Simulation summary

zirconium zinc sulfide (Zr4Zn2S) (C2/m, #12) by vdW-DF3-opt2 -> density of states within about 0.2 eV of the Fermi level 0.933 states/eV per atom
Sc6SiSe3S2(010) slab (C2/m, #12), 11.2 Å slab by DFT-r2SCAN -> density of states within about 0.2 eV of the Fermi level 0.582 states/eV per atom
BaZnGa intermetallic (Pnma, #62), (010) surface plane, 9.7 Å slab by DFT-HSE06 -> density of states within about 0.2 eV of the Fermi level 0.305 states/eV per atom
lanthanum zinc silicide (LaZnSi) (I41md, #109) by DFT-HSE06 -> density of states within about 0.2 eV of the Fermi level 0.526 states/eV per atom
scandium sulfide (ScS) (P63/mmc, #194), (10-10) surface plane, 6.1 Å slab by DFT-r2SCAN -> density of states within about 0.2 eV of the Fermi level 0.503 states/eV per atom
TiSbSe4 (C2/m, #12), 2D form, thickness 1 layer by r2SCAN-L -> density of states within about 0.2 eV of the Fermi level 0.398 states/eV per atom
Sc4PdGa3 intermetallic (P4/mmm, #123), (110) surface plane, 11.7 Å slab by GAM -> density of states within about 0.2 eV of the Fermi level 0.758 states/eV per atom
AgCu7 (I4/mmm) by DFT-PBEsol -> density of states within about 0.2 eV of the Fermi level 0.305 states/eV per atom, shear modulus (Hill average) 57.06 GPa, Young's modulus (Hill average) 153.0 GPa, elastic constant C11 202.7 GPa, elastic constant C12 138.0 GPa, elastic constant C13 140.6 GPa
TiNb2Zn6 (P6/mmm), (10-10) surface, 12.6 Å film by DFT-PBEsol -> density of states within about 0.2 eV of the Fermi level 0.776 states/eV per atom
yttrium hafnium nitride (YHf2N3), film, in (11-20) orientation,, approximately 10 Å thick, indexed in the ordered unit cell, with Sc on the outermost Y sites by DFT-PBEsol -> density of states within about 0.2 eV of the Fermi level 0.478 states/eV per atom
K2BF6 (Cm, #8) by DFT-HSE06 -> density of states within about 0.2 eV of the Fermi level 0.298 states/eV per atom
RhPt4 intermetallic, film, in (110) orientation,, thickness ≈ 9 Å, indexed as {210} in the underlying cubic cell by HLE17 -> density of states within about 0.2 eV of the Fermi level 1.741 states/eV per atom